Calculated properties

r²SCAN-D4//ωB97M-V gives the gas-phase reaction InH2(tBu) → InH + isobutane (remark: not checked against measurements) a one-step activation enthalpy at 298 K of 160.7 kJ/mol. PW6B95-D3(BJ)//ωB97X-D3(BJ) gives the gas-phase reaction SiCl3(CH2CH2CH3) + SiH3OH → SiCl2(OSiH3)(CH2CH2CH3) + HCl (second reactant: a molecular model of a lone silanol, in its smallest model; surface modeled: silica) (remark: not checked against measurements; part of the path wasn't followed, so the barrier may be higher) an enthalpy of the singlet transition state relative to the separated reactants at 298 K of 57.1 kJ/mol. r²SCAN-D4//PBE0-D3(BJ) gives the gas-phase reaction P(NEtMe)3 → PH(NEtMe)2 + MeN=CHMe (remark: not checked against measurements) a one-step activation enthalpy at 298 K of 241.8 kJ/mol. ωB97M-V//PBE0-D3(BJ) gives the gas-phase reaction SbH2(NiPr2) → SbH2(NHiPr) + propene (remark: not checked against measurements) a one-step activation enthalpy at 298 K of 262.2 kJ/mol, a ΔG^‡ for one step at 298 K, 1 bar of 264 kJ/mol, a ΔG^‡ for one step at 500 K, 1 bar of 264 kJ/mol and a ΔG^‡ for one step at 700 K, 1 bar of 265 kJ/mol.